Computed values

Compound	System	Functional	Remark	Result
pristine TiN(100)	reaction Mo(CO)6 → Mo(CO)5* + CO* at a full inhibitor layer of octylphosphonic acid (bound by OctPO3H2 → PC8H18O3* + ½ H2; 5.0 per nm²), slab cell with a surface area of 1.78 nm²	rev-vdW-DF2//r²SCAN+rVV10	not checked against measurements; a surface atom is drawn up, over an unknown barrier; from a constrained structure, not a true saddle; its electronic state is in doubt	activation energy from the adsorbed state 6.17 eV
Ru(0001), with a quarter layer of O in hcp hollows (2×2)	reaction HfCl4 → HfCl3* + Cl* at a full inhibitor layer of butanethiol (bound by BuSH → C4H9S* + ½ H2; 5.7 per nm²), less one molecule per cell,, 1.76 nm² cell, gas at 10 Pa	transition-state theory on rev-vdW-DF2//r²SCAN+rVV10	not checked against measurements; from a constrained structure, not a true saddle; the inhibitors move aside, over an unknown barrier; the reference layer relaxed to a lower form; the top may be a constrained point on the way into the layer; with estimated vibrations	Arrhenius parameter Ea for the rate constant from the adsorbed state at 250 °C 0.92 eV; lg(k/s⁻¹) for the reaction starting from the adsorbed state, 250 °C 3.2; log10 of the backward rate constant (s⁻¹) at 250 °C 4.1; base-10 logarithm of the per-site forward rate in s⁻¹ at 250 °C, assuming no reverse reaction -7.0
bare Cu(111) surface	trihydrido(trimethylamine)aluminium adsorbed on a full inhibitor layer of aniline (bound by aniline → C6H6N* + ½ H2; 5.4 per nm²), 1.48 nm² slab cell, gas phase at 10 Pa	transition-state theory on rev-vdW-DF2//r²SCAN+rVV10	not checked against measurements; with estimated vibrations	lg θeq for molecular adsorption at 250 °C, with no reactions considered -10.1
amorphous SiO2 with 4.1 OH/nm²	reaction O-H* + Ru(EtCp)2 → O-Ru(EtCp)* + EtCpH (Ru(EtCp)2 = bis(ethylcyclopentadienyl)ruthenium) at a full inhibitor layer of (tert-butyl)(dimethylamino)dimethylsilane (bound by SiMe2(tBu)(NMe2) + H* → SiC6H15* + C2H7N; 2.1 per nm²), 1.45 nm² slab cell, gas phase at 10 Pa	transition-state theory on r²SCAN+rVV10	not checked against measurements; an unconfirmed saddle; one patch of a glass that a learned potential made; the slab has a lower form; with estimated vibrations	Arrhenius parameter Ea for the rate constant from the adsorbed state at 250 °C 2.39 eV; log10(A / s⁻¹) for the reaction from the adsorbed state at 250 °C 11.1; lg(k/s⁻¹) for the reaction starting from the adsorbed state, 250 °C -11.9; log10 of the backward rate constant (s⁻¹) at 250 °C 12.2; log10 of the reactive sticking probability at 250 °C -23.5
amorphous Si3N4 with 4.3 F and 4.3 NH per nm²	reaction N-H* + Ru(EtCp)2 → N-Ru(EtCp)* + EtCpH (Ru(EtCp)2 = bis(ethylcyclopentadienyl)ruthenium), 1.16 nm² cell, gas at 10 Pa	transition-state theory on ωB97M-V//r²SCAN+rVV10	r2SCAN+rVV10 missed its lab check on sticking probabilities; crowded by its periodic images; its edge-sharing tetrahedra may be unusually reactive; one patch of a glass that a learned potential made; the product can fall back, so it assumes a further step that takes 1 s; the slab has a lower form	lg(r_net / s⁻¹) per site, competing pathways excluded, T = 150 °C -23.9; lg(r_net / s⁻¹) per site, competing pathways excluded, T = 250 °C -18.8; lg(r_net / s⁻¹) per site, competing pathways excluded, T = 350 °C -15.7; lg(r_net / s⁻¹) per site, competing pathways excluded, T = 450 °C -13.6
surface-hydroxylated (-111)-oriented monoclinic HfO2 carrying 2.3 terminally bound and 2.3 bridged OH per nm²	reaction [C4H9S]* + MoO2Cl2 → Cl* + [C4H9S]MoO2Cl at a full inhibitor layer of butanethiol (bound by BuSH + OH* → C4H9S* + H2O; 3.8 per nm²), slab cell with a surface area of 1.31 nm²	rev-vdW-DF2//r²SCAN+rVV10	not checked against measurements; in the adsorbed product the ligand only bridges to the surface	reaction energy before product desorption, relative to the separated reactants -0.97 eV
W(110), with half a layer of O in threefold hollows (2×1)	reaction MoCl5 → MoCl4* + Cl* at a full inhibitor layer of butanethiol (bound by BuSH → C4H9S* + ½ H2; 5.3 per nm²), less one molecule per cell,, 1.70 nm² cell, gas at 10 Pa	transition-state theory on optB88-vdW//r²SCAN+rVV10	not checked against measurements; an unconfirmed saddle; each molecule is taken to wait as the bound ion; the adsorbed precursor is ionized, so this holds only at about one per cell; the reference layer relaxed to a lower form; with estimated vibrations	lg(k/s⁻¹) for the reaction starting from the adsorbed state, 400 °C 6.2
amorphous Al2O3 with 7.2 OH per nm²	reaction O-H* + Ru(dmpd)2 → O-Ru(dmpd)* + Hdmpd (Ru(dmpd)2 = bis(2,4-dimethylpentadienyl)ruthenium), 2.22 nm² cell	ωB97M-V//r²SCAN+rVV10	not checked against measurements; one patch of a glass that a learned potential made; the slab has a lower form	reaction energy before product desorption, relative to the separated reactants -0.42 eV; overall energy change of reaction from isolated reactants to isolated products 0.36 eV; desorption energy of the gaseous by-product 0.78 eV
molybdenum (110) surface with an ordered (2×1) oxygen adlayer in three-fold hollows at half-monolayer coverage	reaction [C6H5N]H* + Ru(EtCp)2 → [C6H5N]Ru(EtCp)* + EtCpH (Ru(EtCp)2 = bis(ethylcyclopentadienyl)ruthenium) at a full inhibitor layer of aniline (bound by aniline → C6H6N* + ½ H2; 3.9 per nm²), 1.82 nm² slab cell, gas phase at 10 Pa	transition-state theory on rev-vdW-DF2//r²SCAN+rVV10	not checked against measurements; from a constrained structure, not a true saddle; with estimated vibrations	lg(k/s⁻¹) for the reaction starting from the adsorbed state, 250 °C -42.4